Computed values

According to r²SCAN+rVV10, a single N2 molecule on freestanding single-layer 1H-MoS2 with a V_MoS6 vacancy complex (one Mo and all six neighbouring S removed) (chemisorbed) (remark: one such state, which may not be the lowest) has a vertical distance from the center of mass (COM) to the sheet's midplane of 0.00 Å, a lateral dist. from CoM to defect center of 1.01 Å, a tilt angle θ between the molecular axis and the 2D sheet's normal of 90 deg, a Bader charge q of the molecule of -1.24 e, a closest N(molecule)···Mo(sheet) contact of 2.02 Å and a N-N bond length in the molecule of 1.247 Å.